Compound & Symmetry & System & Functional & Remark & Result \\
\hline
amorphous SiO2 between Mo(110) electrodes with 1.8 more O per nm² & - & La on Si's site (3.9 Å into the amorphous SiO2 from the electrode's outer plane; nearest its centre are La at 0.0 Å, O at 2.2 Å and O at 2.2 Å) in a stack & PBEsol on r2SCAN geometries & atoms' shifts narrowly missed their lab check; one small model of the interface; the stack has a lower, rebuilt form; includes a wider rearrangement of the stack; atoms move off their sites & initial-state shift in the 2p binding energy of one silicon atom caused by the defect centered 3.9 Å away 0.24 eV; initial-state shift in the 2p binding energy of one silicon atom caused by the defect centered 4.0 Å away -0.16 eV; initial-state shift in the 1s binding energy of one oxygen atom caused by the defect centered 4.0 Å away -0.02 eV \\
thermal ALD of NiSi on Ni/Si-terminated NiSi(010) (axes b < a < c) from NiCp2, then SiH3CH3 & - & doses: 10 Pa for 2 s then 100 Pa for 10 s, with 5 s purges & a mean-field microkinetic model on optB88-vdW//rev-vdW-DF2 (worse than guessing on published processes) & this model missed its lab check; growth from the precursor alone may be false; the model has no sink for the precursor's carbon, so any that stays limits growth; no growth of NiSi, with solid C favoured; that may be false, as this functional puts deposition too far uphill & net growth per cycle of nickel at a deposition temperature of 100 °C 0.00 atoms/nm²; net growth per cycle of silicon at a deposition temperature of 100 °C 0.010 atoms/nm² \\
interstitial H near the interface of Si2N2O on Si(001) & - & 1.3 Å into the Si from interface 2, bonded to 2 Si at charge +1, bonded to 1 Si at charge -1 & HSE06 hybrid DFT & one site in one model; this method missed its lab check & (+1/0) charge transition level above the Si VBM 0.86 eV; (+1/0) charge transition level below the CBM of Si 0.26 eV; ε(+1/0) − E$_{VBM}$, a-Si$_2$N$_2$O 2.64 eV; energy from the +1/0 transition level up to the amorphous Si$_2$N$_2$O CBM 2.36 eV; (0/-1) charge transition level above the Si VBM 0.96 eV; (0/-1) charge transition level below the CBM of Si 0.17 eV \\
α-cristobalite SiO2(101) with 4.9 single silanols per nm² & - & reaction O-Zr(MeCp)2(OMe)* + O3 → O-Zr(MeCp)(OMe)(MeCpO3)* (oxidant's insertion; following O-H* + Zr(MeCp)2Me(OMe) → O-Zr(MeCp)2(OMe)* + CH4; the grafted Zr is bonded to one O of the surface), 1.63 nm² cell & rev-vdW-DF2//r2SCAN+rVV10 & not checked against measurements & binding energy before reaction (negative if bound) -0.65 eV; reaction energy from separated reactants to product -0.88 eV; reaction energy for the lowest-energy site found, from separated reactants to product -0.97 eV \\
monoclinic hafnia & P2$_1$/c & Lu-Ti pair ($\mathrm{Lu_{Hf}}$–$\mathrm{Ti_{Hf}}$), charge-state-specific ground-state geometry & HSEsol & not checked against measurements & relaxation volume ΔV$_{rel}$ of the -1 charge state, Fermi energy at the valence band edge 1.7 Å3; defect relaxation volume in charge state -1 at E$_F$ = E$_{CBM}$ -0.1 Å3; rate of change of the formation energy with equibiaxial tensile strain in (001), charge -1, Fermi level at the top of the valence band 4 meV/%; rate of change of formation energy with axial tensile strain, stress applied along [100] only, charge -1, electron chemical potential at the valence band maximum -46 meV/% \\
reaction AlH3(N(CH3)3)* → AlH2(N(CH3)3)* + H* on Al/Sc-terminated Al3Sc(111) precovered with 2.5 Me-amd per nm² & - & 2.03 nm² cell, Me-amd: N,N'-dimethylacetamidinate & optB88-vdW//rev-vdW-DF2 & the same calculation in rev-vdW-DF2 missed its lab check on clean surfaces' barriers; the layer rearranges into a higher form than its reference, and a lower one may exist & apparent activation energy relative to the gas-phase reactant -1.13 eV \\
bare Ni(111) surface & - & recoil ejection of Ni from the surface, single trajectory, 6.479 eV recoil of the topmost Ni atom along the outward surface normal, 9 Ni–Ni bonds to the substrate, cell area 0.62 nm², T = 0 K & r2SCAN molecular dynamics & - & instantaneous E$_k$ of Ni in the surface-normal direction at 12.95 fs 5.76 eV; instantaneous E$_k$ of Ni in the surface-normal direction at 23.6 fs 5.01 eV; instantaneous E$_k$ of Ni in the surface-normal direction at 37.53 fs 3.93 eV; instantaneous E$_k$ of Ni in the surface-normal direction at 50.78 fs 2.93 eV; instantaneous E$_k$ of Ni in the surface-normal direction at 69.83 fs 1.88 eV; instantaneous E$_k$ of Ni in the surface-normal direction at 93.97 fs 1.13 eV \\
Ge(111):H (1 H per top Ge) & - & etch step (*Ge)Ge(OH)3 + HCl(g) → *GeH + GeCl(OH)3(g) (HCl breaking the last Ge-Ge back bond), cell area 1.25 nm² & transition-state theory on HSE06-D3(BJ)//r2SCAN+rVV10 with a ωB97M-V cluster correction & r2SCAN+rVV10 missed its lab check on barriers & base-10 logarithm of the reaction rate in s⁻¹ per unoccupied site, starting from the gaseous reactant at 1 Torr and 25 °C -22.1; base-10 logarithm of the reaction rate in s⁻¹ per unoccupied site, starting from the gaseous reactant at 1 Torr and 250 °C -12.0; base-10 logarithm of the reaction rate in s⁻¹ per unoccupied site, starting from the gaseous reactant at 1 Torr and 600 °C -6.5; log10 of the rate constant in s⁻¹ for reaction from the adsorbed state at 25 °C -17.5; log10 of the rate constant in s⁻¹ for reaction from the adsorbed state at 250 °C -4.9; log10 of the rate constant in s⁻¹ for reaction from the adsorbed state at 600 °C 1.8 \\
gas-phase abstraction Cu(P(CH3)3)(acac) + NH2 → Cu(CH3C(O)CHC(CH2)O)(P(CH3)3) + NH3 & - & acac: acetylacetonate & transition-state theory with Eckart tunneling on PW6B95-D3(BJ)//ωB97X-D3(BJ) & not checked against measurements & log10 of the high-pressure-limit rate constant (cm³ molecule⁻¹ s⁻¹) at 100 °C -15.4; log10 of the high-pressure-limit rate constant (cm³ molecule⁻¹ s⁻¹) at 200 °C -15.0; log10 of the high-pressure-limit rate constant (cm³ molecule⁻¹ s⁻¹) at 300 °C -14.7; log10 of the high-pressure-limit rate constant (cm³ molecule⁻¹ s⁻¹) at 400 °C -14.5 \\
N vacancy near the h-BN/monolayer WSe$_2$ interface & - & 1.9 Å into the h-BN from interface 1, at a site bonded to 3 B & HISS & one site in one model; one charge is only metastable; includes a wider rearrangement of the stack; not converged with the cell's size; the same calculation in HSE06 missed its lab check & (+1/0) charge transition level above the VBM of monolayer WSe$_2$ 1.91 eV \\
additional iridium atom in the amorphous Na$_2$Si$_2$O$_5$ matrix & - & charge state -1, E$_F$ at midgap, averaged over the lowest-energy site of each cell & r2SCAN+rVV10 on r2SCAN geometries & not checked against measurements; a learned potential made the glass & solution energy relative to bulk Ir 4.80 eV; incorporation energy relative to an isolated Ir atom -2.77 eV \\
gaseous AlFI & - & name: fluoroiodoaluminium & binary-encounter-Bethe (BEB) theory on G0W0 levels//ωB97X-D3(BJ) & not checked against measurements & Maxwellian EII rate coefficient at kT_e = 2 eV 4.7e-16 m³/s; Maxwellian EII rate coefficient at kT_e = 3 eV 3.3e-15 m³/s; Maxwellian EII rate coefficient at kT_e = 5 eV 1.8e-14 m³/s; Maxwellian EII rate coefficient at kT_e = 10 eV 8.1e-14 m³/s \\
protolytic elimination of HF from SiF$_2$(NH$_2$)$_2$ + NH$_3$ to form SiF(NH$_2$)$_3$ in the gas phase & - & - & ωB97M-V//ωB97X-D3(BJ) & - & ΔH of reaction at 298 K 90.0 kJ/mol; free enthalpy of reaction Δ$_r$G at 100 °C and 1 bar 91.8 kJ/mol; free enthalpy of reaction Δ$_r$G at 200 °C and 1 bar 92.0 kJ/mol; free enthalpy of reaction Δ$_r$G at 300 °C and 1 bar 92.0 kJ/mol; free enthalpy of reaction Δ$_r$G at 400 °C and 1 bar 91.8 kJ/mol \\
pristine Ta(110) & - & Cl atom (in AlCl2; bonded to Al) of the adsorbed product of the step AlCl3 → AlCl2* + Cl*, surface coverage 0.81 nm⁻² & PBEsol ΔSCF on r2SCAN+rVV10 geometries & not checked against measurements; the product may have lower forms; a charge-transfer final state, so the main line may lie higher & Cl 2p3/2 BE shift (after adding the work function of the surface without adsorbates, reference: Cl attached to Al in AlCl$_3$ vapor) -2.79 eV \\
zinc-blende GaP & F-43m & Mg on Ga's site next to O on P's site, in its lowest form at each charge & HSE06 hybrid DFT & not checked against measurements & lowest principal value of the force dipole tensor at defect charge q = -1, Fermi level at the top of the valence band (positive when it dilates the crystal) -8.2 eV; intermediate principal double-force moment of the defect (elastic dipole, positive = expansive), charge -1, Fermi level at the top of the valence band -7.4 eV; largest principal elastic dipole component, q = -1, Fermi level referenced to and set at the VBM (positive sign for lattice dilation) 2.9 eV \\
complex of substitutional manganese on the titanium site and one oxygen vacancy at a (100) 180° domain wall in tetragonal BaTiO$_3$ & - & pseudomorphic to SrTiO$_3$ in a and b, two-site defect carrying charge 0 at (0.5, 0.5, 0.5) and (0.5, 0.5, 0) in the high-symmetry nonpolar cell, 1 per 65 Å² of DW, motion in the flat-wall approximation & PBEsol on r2SCAN+rVV10 geometries & not checked against measurements & pristine-wall migration barrier for the same area of wall 0.335 eV \\
zinc-blende SiGe & F-43m & Ta on Si's site, an ordered alloy, charge 0, spin 1/2, about D2d symmetry, nucleus: Si with 4 Ge at 2.40 Å, 3.95 Å from the atom with the most spin, mean of 4 alike & r2SCAN on HSE06 geometries & the isotropic part lacks core polarization & Si-29 contact hyperfine constant -1.33 MHz; ²⁹Si anisotropic HFCC A$_{aniso}$ (A∥ = A$_{iso}$ + 2A_aniso) 0.25 MHz \\
reaction Hf(CH3O)(MeCp)2(NH3)* → Hf(CH3OH)(MeCp)2(NH2)* on Hf/N-terminated HfN(100) & - & - & optB88-vdW//rev-vdW-DF2 & this method puts whole depositions too far uphill & reaction energy E$_{rxn}$, non-interacting separate adsorbates 0.49 eV \\
tetragonal (P42/nmc) Hf0.25Zr0.75O2 with Ba on 3.12% of the cation sites and compensating vacancies on 1.56% of the O sites & - & stress-free, one quasi-random Zr24Hf7BaO63 cell & r2SCAN meta-GGA & not checked against measurements & shortest axis of the pseudocubic unit cell 5.115 angstrom; b$_{pc}$ (a$_{pc}$ ≤ b$_{pc}$ ≤ c$_{pc}$) 5.121 angstrom; pseudocubic long-axis length 5.221 angstrom \\
Si–N scission of a water-solvated silicon nitride cluster (Si(OH)$_3$-N(SiH$_3$)$_2$) by H$_3$PO$_4$ in combination with the H$_3$O⁺ cation & - & 3 more waters included explicitly, 1 mol dm⁻³ etchant with its components already associated, proceeds associatively & ωB97M-V/C-PCM//B3LYP-D4 & this method missed its lab check; ωB97M-V's Si-N barriers are far below those from measured etch rates & free energy of activation ΔG$_{act}$ (25 °C, max. rise from reactants or any prior minimum) 53.8 kJ/mol; log10 of the per-bond transition state theory rate in s⁻¹ at 25 °C with 1 M preformed etchant complex 3.4 \\
Mg on Ga's site with added H near the interface of amorphous Al2O3 on β-Ga2O3(-201) & - & depth 2.2 Å in β-Ga$_2$O$_3$ (from interface 1) & HSE06 hybrid DFT & one site in one model; its depth differs with its charge; not checked against measurements & E$_{bind}$ of H (isolated-atom reference, positive = stable against loss of the atom), same charge 0 with and without the atom 5.08 eV; binding energy (positive if bound) relative to a free H atom (Fermi level at the VBM of β-Ga2O3) 5.08 eV; binding energy (positive if bound) relative to a free H atom (Fermi level at mid-gap of β-Ga2O3) 3.86 eV; binding energy (positive if bound) relative to a free H atom (Fermi level at the CBM of β-Ga2O3) 1.76 eV \\
substitutional Ti at the W site in a freestanding 2H-WS$_2$ monolayer under a compressive biaxial strain of 2% & - & - & r2SCAN+rVV10 & - & favored charge state with the Fermi energy at the gap centre -1 e \\
pristine Rh(111) & - & ordered monolayer of the alcohol C10H5F17O (R-OH → RO* + ½ H2, R = 1H,1H,2H,2H-perfluorodecyl), coverage 2.3 molecules nm⁻², 1 per surface cell & r2SCAN+rVV10 on rev-vdW-DF2 geometries & not checked against measurements & reaction energy per molecule relative to the uncoated surface and gas-phase molecules (negative = favorable) -1.18 eV; WF of the uncoated surface 5.24 eV \\
SiO$_2$/4H-SiC(1$\bar{1}$00) & - & O atom (bonded to 1 C at 1.26 Å and 1 Si at 1.74 Å with an angle of 134°; bonded to the added C; 1.2 Å into the amorphous SiO2 from the interface) at interstitial C (charge 0; 1.1 Å into the amorphous SiO2 from the interface) in a stack & r2SCAN ΔSCF on HSE06 geometries & atoms' shifts narrowly missed their lab check; one small model of the interface & ΔE$_B$(O 1s) referenced to the average line position inside the a-SiO$_2$ layer without the defect 1.03 eV \\
single Sn adatom on one-layer MoSe$_2$ & - & no chemical reaction with the support & DFT (PBEsol) & the same calculation in r2SCAN+rVV10 missed its lab check; the program warned about an electronic state & energy gain on adsorption of an isolated atom, E(slab) + E(free atom) − E(adatom/slab) 1.13 eV \\
amorphous indium gallium zinc oxide with an atomic ratio of In:Ga:Zn = 1:4:1 & - & Ga atom (bonded to 4 O; 3.82 Å from the defect) at an O vacancy holding one H (charge -1; as H on metal; the missing O was bonded to 2 Ga and 1 Zn; nearest metals Ga at 1.5 Å, Ga at 1.5 Å, Zn at 2.1 Å, Zn at 3.5 Å and Zn at 3.6 Å) & LAK on r2SCAN geometries & such values missed their lab check; a learned potential made the glass; metals trap two of the electrons, and in HSE06 such forms are almost never as stable as charge +1 & ⁷¹Ga quadrupole coupling C_Q (eQV_zz/h) 21.6 MHz \\
cubic ruthenium metal & Fm$\bar{3}$m & [11$\bar{2}$] shear on (111) at fixed hydrostatic p = 8 GPa, other σ$_{ij}$ relaxed, σ and ε taken with respect to the unsheared state at p & r2SCAN meta-GGA & - & Cauchy shear stress at 1.4% shear strain 2.26 GPa; Cauchy shear stress at 3.5% shear strain 5.50 GPa; Cauchy shear stress at 7% shear strain 11.1 GPa \\
amorphous indium gallium zinc oxide with an atomic ratio of In:Ga:Zn = 1:1:4 & - & Ga atom (bonded to 4 O; 3.23 Å from the defect) at interstitial H (charge -1; as a hydroxyl; nearest metals Zn at 2.5 Å, Zn at 2.5 Å, Zn at 2.5 Å, Zn at 2.8 Å and Ga at 3.2 Å) & r2SCAN meta-GGA & such values missed their lab check; a learned potential made the glass; it may ionize in a larger cell; metals trap two of the electrons, and in HSE06 such forms are almost never as stable as charge +1 & ⁷¹Ga quadrupole coupling C_Q (eQV_zz/h) 6.7 MHz; EFG tensor asymmetry 0.79 \\
vitreous As$_2$Se$_3$ & - & one HF molecule, at the bottleneck in one periodic cell, closest contact 2.60 Å between H of the gas and Se of the glass, opening centred 2.19 Å from the nearest atom of the undisturbed structure & transition-state theory on r2SCAN+rVV10 & not checked against measurements; a learned potential made the glass; the gas only turns or shifts at the saddle; a lower path may be missing; uncertain by an order of magnitude or more; a real film may be far more permeable & log10 P at 200 °C for that cell (dilute-gas permeability P in mol/(m·s·Pa)) -14.9; log10 P at 400 °C for that cell (dilute-gas permeability P in mol/(m·s·Pa)) -14.6 \\
bare SnO$_2$(110) in the rutile structure & - & ordered monolayer of the thiol C7H8S (R-SH → RS* + H*, R = benzyl, H* on a surface anion), coverage 3.11 molecules nm⁻², 2 per surface cell & rev-vdW-DF2 & this kind of calculation missed its lab check; sensitive to the slab's thickness & ML thickness (top atom of uncoated substrate to top atom of film, leaving out H) 4.8 angstrom \\
4H-silicon carbide & - & Be-Ga pair ($\mathrm{Be_{Si}}$–$\mathrm{Ga_{Si}}$), 4H structure, charge state -1, at the silicon site coordinated by 4 carbon atoms at 1.89 to 1.90 Å & r2SCAN meta-GGA & such values missed their lab check; the ground state's spin is unsure & defect-induced change in the 1s binding energy of one carbon atom 1.3 Å from the center of the defect (initial-state model, relative to the perfect crystal) -0.32 eV; initial-state C 1s core-level binding energy shift relative to the pristine crystal, averaged over 2 atoms at 2.4 Å from the defect center (lower value of 2 inequivalent site types at that distance) -1.13 eV; initial-state ΔE$_B$(C 1s) w.r.t. perfect crystal (avg. of 2 atoms at r = 2.4 Å from defect center, higher-valued of 2 site types at this r) -0.76 eV; ΔE$_B$(Si 2p) relative to the perfect crystal (initial state, mean of 2 atoms 2.6 Å from the defect centre) -0.68 eV; defect-induced change in the 2p binding energy of one silicon atom 2.8 Å from the center of the defect (initial-state model, relative to the perfect crystal) -0.56 eV; defect-induced change in the 2p binding energy of one silicon atom 3.3 Å from the center of the defect (initial-state model, relative to the perfect crystal) -0.51 eV \\
single C adatom on uncoated ZrN(100) & - & - & RPBE & the same calculation in r2SCAN+rVV10 missed its lab check on barriers; the program warned about an electronic state & minimum activation energy for surface diffusion by hopping 1.876 eV \\